calcium iron iodide (CaFe2I8) (C2/m)
functional: r2SCAN+U+rVV10
electron density-of-states effective mass: 8.3 m_e
300 K effective density of conduction-band states NC: 6e+20 cm⁻³
ΔE to next CB (same spin): 0.00 eV
valence-band hole effective mass: 3.2 m_e
mdh*: 4.6 m_e
effective DOS Nv (T = 300 K): 2.4e+20 cm⁻³

K3PaF7 (Cm)
functional: DFT (r2SCAN)
magnetic moment per atom: 0.09 Bohr magnetons per atom

neodymium palladium arsenide (NdPdAs) (P63/mmc)
functional: DFT (r2SCAN)
mean atoms-in-molecules (AIM) charge on Nd: 1.69 e
mean atoms-in-molecules (AIM) charge on Pd: -0.71 e
mean atoms-in-molecules (AIM) charge on As: -0.98 e

Rb5AgPoO2 (P4/mmm)
functional: r2SCAN+rVV10
average atomic basin volume of rubidium from Bader analysis: 29.6 Å^3
average atomic basin volume of silver from Bader analysis: 36.5 Å^3
average atomic basin volume of polonium from Bader analysis: 65.4 Å^3
average atomic basin volume of oxygen from Bader analysis: 17.9 Å^3